Simulation summary

* InCu2BS4 [I-4, No. 82]: r2SCAN meta-GGA square root of the per-axis mean-square displacement (MSD) of Cu at 0 K 0.052 Å, square root of the per-axis mean-square displacement (MSD) of In at 0 K 0.040 Å, square root of the per-axis mean-square displacement (MSD) of B at 0 K 0.059 Å, square root of the per-axis mean-square displacement (MSD) of S at 0 K 0.048 Å
* Cu2CdGeTe2Se2 [C2]: r2SCAN+rVV10 square root of the per-axis mean-square displacement (MSD) of Cu at 0 K 0.054 Å, square root of the per-axis mean-square displacement (MSD) of Cd at 0 K 0.047 Å, square root of the per-axis mean-square displacement (MSD) of Ge at 0 K 0.042 Å, square root of the per-axis mean-square displacement (MSD) of Te at 0 K 0.040 Å, square root of the per-axis mean-square displacement (MSD) of Se at 0 K 0.044 Å
* TlKCl4 [I41/a, No. 88]: r2SCAN+rVV10 square root of the per-axis mean-square displacement (MSD) of K at 0 K 0.069 Å, square root of the per-axis mean-square displacement (MSD) of Tl at 0 K 0.045 Å, square root of the per-axis mean-square displacement (MSD) of Cl at 0 K 0.071 Å
* RhCdF6 [R-3, No. 148]: r2SCAN meta-GGA square root of the per-axis mean-square displacement (MSD) of Cd at 0 K 0.044 Å, square root of the per-axis mean-square displacement (MSD) of Rh at 0 K 0.037 Å, square root of the per-axis mean-square displacement (MSD) of F at 0 K 0.069 Å
* ordered Hf0.875Ti0.125O2 [P1, No. 1]: r2SCAN meta-GGA square root of the per-axis mean-square displacement (MSD) of Hf at 0 K 0.027 Å, square root of the per-axis mean-square displacement (MSD) of Ti at 0 K 0.040 Å, square root of the per-axis mean-square displacement (MSD) of O at 0 K 0.052 Å
* Ni3Si [Pm-3m]: r2SCAN meta-GGA square root of the per-axis mean-square displacement (MSD) of Ni at 0 K 0.039 Å, square root of the per-axis mean-square displacement (MSD) of Si at 0 K 0.048 Å
* Ba6N3HCl2 [P-3m1, No. 164]: r2SCAN+rVV10 square root of the per-axis mean-square displacement (MSD) of Ba at 0 K 0.041 Å, square root of the per-axis mean-square displacement (MSD) of N at 0 K 0.079 Å, square root of the per-axis mean-square displacement (MSD) of H at 0 K 0.172 Å, square root of the per-axis mean-square displacement (MSD) of Cl at 0 K 0.063 Å
* YNi3Ga2 [P6/mmm]: r2SCAN meta-GGA square root of the per-axis mean-square displacement (MSD) of Y at 0 K 0.043 Å, square root of the per-axis mean-square displacement (MSD) of Ni at 0 K 0.042 Å, square root of the per-axis mean-square displacement (MSD) of Ga at 0 K 0.041 Å
* IrCa7N6 [Ibam, No. 72]: r2SCAN meta-GGA square root of the per-axis mean-square displacement (MSD) of Ca at 0 K 0.048 Å, square root of the per-axis mean-square displacement (MSD) of Ir at 0 K 0.029 Å, square root of the per-axis mean-square displacement (MSD) of N at 0 K 0.060 Å
* Cd2SrSb2 [P-3m1, No. 164]: r2SCAN+rVV10 square root of the per-axis mean-square displacement (MSD) of Sr at 0 K 0.047 Å, square root of the per-axis mean-square displacement (MSD) of Cd at 0 K 0.046 Å, square root of the per-axis mean-square displacement (MSD) of Sb at 0 K 0.041 Å
* PrCu3Fe4O12 [Im-3]: r2SCAN+U square root of the per-axis mean-square displacement (MSD) of Pr at 0 K 0.031 Å, square root of the per-axis mean-square displacement (MSD) of Cu at 0 K 0.036 Å, square root of the per-axis mean-square displacement (MSD) of Fe at 0 K 0.038 Å, square root of the per-axis mean-square displacement (MSD) of O at 0 K 0.053 Å
* MgGaSb [Pnma]: r2SCAN meta-GGA square root of the per-axis mean-square displacement (MSD) of Mg at 0 K 0.069 Å, square root of the per-axis mean-square displacement (MSD) of Ga at 0 K 0.059 Å, square root of the per-axis mean-square displacement (MSD) of Sb at 0 K 0.045 Å